Calculated properties

When hydrogen hexatitanate (Ti6O11(OH)2) (space group C2/m, monoclinic) is calculated with r²SCAN shifted to the HSE06 gap, the refractive index for 589 nm light polarised parallel to the b-axis is 2.11, the index of refraction at 589 nm along a principal axis tilted 19° from a is 2.12 and the refractive index at 589 nm at 11° to the c axis is 2.21. We ran r²SCAN+U on CuNiP2O7 (space group P-1, triclinic) and found that its principal component of the electric field gradient at the copper site is -17.7 ×10²¹ V/m², its copper electric field gradient (EFG) asymmetry parameter is 0.45, its magnitude of e²qQ/h at the Cu site is 94.4 MHz, its frequency of the uppermost Cu NQR line is 48.8 MHz, its principal component of the electric field gradient at the nickel site is 2.54 ×10²¹ V/m² and its nickel electric field gradient (EFG) asymmetry parameter is 0.97.